Computed values

ScIn$_{2}$AlGa$_{2}$N$_{6}$ (Cm, #8) by rev-vdW-DF2 => m$_{e}$* 0.17 m₀
SrZnOS (Cmcm) by DFT (PBEsol) => m$_{e}$* 0.25 m₀
ScInGaAlO$_{6}$ (Cm, #8) by DFT-LDA => m$_{e}$* 0.35 m₀
CsKAgBiI2Br4 (I-4m2) by DFT (PBEsol) => m$_{e}$* 0.25 m₀
CdCl$_{2}$ (R$\bar{3}$m, #166) by PBE+D3(BJ) => m$_{e}$* 0.37 m₀
CdInGaO$_{4}$ (Imma, #74) by DFT (PBE) => m$_{e}$* 0.16 m₀
AlCl₃ (No. 12), freestanding sheet, N = 2 layers by PBE+D3(BJ) (remark: doubtful) => m$_{e}$* 1.26 m₀
Sb2SeSI2 (Pmn21) by RPBE => m$_{e}$* 0.39 m₀
ordered Zn$_{0.75}$Cd$_{0.25}$Te$_{0.5}$Se$_{0.5}$ (Fmm2, #42) by r2SCAN meta-GGA => m$_{e}$* 0.11 m₀
ordered Sn$_{0.5}$Ge$_{0.5}$Se (P2$_{1}$/m, #11), sheet, 2 layers by rev-vdW-DF2 => m$_{e}$* 0.17 m₀
BiSbSeTe$_{2}$ (R3m, #160) by DFT-LDA (remark: doubtful: the gap is so narrow that the bands may be inverted) => m$_{e}$* 0.19 m₀
SiGe5N8 (I-4) by r2SCAN+D3(BJ) => m$_{e}$* 0.26 m₀
ScInGa2Al4O12 (P1) by DFT (PBEsol) => m$_{e}$* 0.34 m₀
ordered MgSi$_{0.5}$Ge$_{0.5}$O$_{3}$ (R3, #146) by DFT-LDA => m$_{e}$* 0.43 m₀
GeSe, sheet by DFT (PBE) => m$_{e}$* 0.20 m₀
Ga$_{2}$AlAs$_{3}$ (Pm, #6) by r2SCAN+D3(BJ) => m$_{e}$* 0.08 m₀
Ca4SbAsSe (P3m1) by DFT-LDA (remark: doubtful) => m$_{e}$* 0.19 m₀
alpha-SnSe (Pnma, #62) by LAK => m$_{e}$* 0.22 m₀
rhombohedral MoS$_{2}$ by LAK (remark: doubtful) => m$_{e}$* 0.68 m₀ [experiment: MoS2 (P63/mmc): electron mass 0.85 m_e (approximate, electron-doped surface layer, density of order 1e13 cm-2, ARPES)]
MgCd$_{2}$Zn$_{3}$O$_{6}$ (C2, #5) by r2SCAN+D3(BJ)-ATM => m$_{e}$* 0.18 m₀
ordered Cd$_{0.5}$Zn$_{0.5}$S$_{0.75}$Te$_{0.125}$Se$_{0.125}$ (Fmm2, #42) by DFT (PBE) => m$_{e}$* 0.11 m₀
GeBi$_{2}$Te$_{4}$ (R3m, #160) by rev-vdW-DF2 (remark: doubtful: the gap is so narrow that the bands may be inverted) => m$_{e}$* 0.12 m₀
MgCd$_{2}$Zn$_{3}$Se$_{6}$ (P31m, #157) by PBE+D3(BJ)+U => m$_{e}$* 0.12 m₀
ordered BaHf$_{0.5}$Zr$_{0.5}$O$_{3}$ (P4/mmm, #123) by DFT (PBEsol) => m$_{e}$* 0.49 m₀
ordered Hg$_{0.5}$Mg$_{0.5}$S (P3m1, #156) by PBE+D3(BJ) => m$_{e}$* 0.12 m₀
ZrSn$_{2}$S$_{6}$ (C2/m, #12), sheet, 1 layer by r2SCAN+D3(BJ) => m$_{e}$* 0.71 m₀
K$_{2}$PdBr$_{3}$Cl (Amm2, #38) by rSCAN => m$_{e}$* 0.77 m₀
ordered PbSe$_{0.5}$S$_{0.5}$, sheet by WC => m$_{e}$* 0.14 m₀
ordered GaAl$_{0.5}$In$_{0.5}$O$_{3}$ (Cm, #8) by DFT (PBEsol) => m$_{e}$* 0.26 m₀
In2Al3As5 (C2) by DFT (PBEsol) => m$_{e}$* 0.07 m₀
HfGeSi$_{2}$O$_{8}$ (I$\bar{4}$m2, #119) by DFT (PBEsol) => m$_{e}$* 0.37 m₀
Cs5RbO2Br2 (I4/mmm) by DFT (PBE) (remark: doubtful: the gap is so narrow that the bands may be inverted) => m$_{e}$* 0.34 m₀